Computed values

aqueous [Pd(NH$_{3}$)$_{3}$(OH)]⁺ ion, singlet square-planar complex | ωB97M-V/SMD//B3LYP-D4 with no outer waters | lowest Wiberg bond order from Pd to ammonia: 0.36 | highest Wiberg bond order from Pd to ammonia: 0.37 | WBO(Pd–OH): 0.43